Calculated properties

At the DFT (r2SCAN) level, LiYRuH6 [F-43m, No. 216] shows a mass per unit volume of 4.21 g/cm³, a formation energy ΔE_cp relative to the most competing phases of -116 meV atom⁻¹ and an E_coh of 3.51 eV per atom.
According to DFT (r2SCAN), HfAl4C4 [P-3m1, No. 164] has a mass per unit volume of 5.29 g/cm³, a formation energy ΔE_cp relative to the most competing phases of 12 meV atom⁻¹, an E_coh of 6.09 eV per atom and a D(E_F) of 0.12 per eV per atom.
According to DFT (r2SCAN), PdGeO3 [Pmma, No. 51] has a mass per unit volume of 5.81 g/cm³, a formation energy ΔE_cp relative to the most competing phases of 148 meV atom⁻¹ and an E_coh of 4.48 eV per atom.
In experiments on ThSiTe (tetragonal, P4/nmm), the density is 7.97 g/cm³ (powder, directly measured). At the DFT (r2SCAN) level, ThSiTe [I4/mmm, No. 139] shows a mass per unit volume of 7.97 g/cm³, a formation energy ΔE_cp relative to the most competing phases of 32 meV atom⁻¹, an E_coh of 5.30 eV per atom and a D(E_F) of 0.20 per eV per atom.
According to DFT (r2SCAN), Tl2Sb [Pnma, No. 62] has a mass per unit volume of 9.17 g/cm³, a formation energy ΔE_cp relative to the most competing phases of 30 meV atom⁻¹, an E_coh of 2.24 eV per atom and a D(E_F) of 0.30 per eV per atom.
In the lab, KVO3 (Pbcm) shows a density of 2.848 g/cm³ (orthorhombic, calculated from measured cell, X-ray density). At the DFT (r2SCAN) level, KVO3 [Pbcm, No. 57] shows a mass per unit volume of 2.93 g/cm³, a formation energy ΔE_cp relative to the most competing phases of -19 meV atom⁻¹ and an E_coh of 5.34 eV per atom.
At the DFT (r2SCAN) level, YbGa [Cmcm, No. 63] shows a mass per unit volume of 8.39 g/cm³, a formation energy ΔE_cp relative to the most competing phases of 25 meV atom⁻¹, an E_coh of 3.03 eV per atom and a D(E_F) of 1.16 per eV per atom.
At the r2SCAN+rVV10 level, K8Li5Be7AlF30 [Pmm2] shows a mass per unit volume of 2.12 g/cm³, a formation energy ΔE_cp relative to the most competing phases of 35 meV atom⁻¹ and an E_coh of 4.81 eV per atom.
At the DFT (r2SCAN) level, La2InGaO6 [P21/c] shows a mass per unit volume of 7.15 g/cm³, a formation energy ΔE_cp relative to the most competing phases of 24 meV atom⁻¹ and an E_coh of 5.88 eV per atom.
According to DFT-PBEsol, Li2MgAl2 [R-3m] has a mass per unit volume of 1.82 g/cm³ and a D(E_F) of 0.28 per eV per atom.
At the DFT (r2SCAN) level, Rb2GeCl6 [P63mc, No. 186] shows a mass per unit volume of 3.06 g/cm³ and an E_coh of 3.07 eV per atom.
At the r2SCAN+rVV10 level, Sr2Mg7As6 [P2/m] shows a mass per unit volume of 3.61 g/cm³, a formation energy ΔE_cp relative to the most competing phases of 15 meV atom⁻¹ and an E_coh of 3.35 eV per atom.